Simulation summary

* CdZnSi [P-6m2], at 8 GPa: LDA cell volume per atom 16.4 Å³/atom
* Li4Mg2PbSn [R-3m], -3% uniaxial strain along [0001]: PBEsol mean density of states in a window of roughly ±0.2 eV centred on EF 0.223 states/eV per atom
* GeSnS2Se2, sheet, +2.4% uniaxial strain along a shortest lattice vector: HSEsol computed minimum direct band gap 1.359 eV
* BaSrSn2S6 [P-6m2]: vdW-DF (remark: doubtful: it includes the strain energy of another functional's geometry) heat of formation -1.13 eV atom⁻¹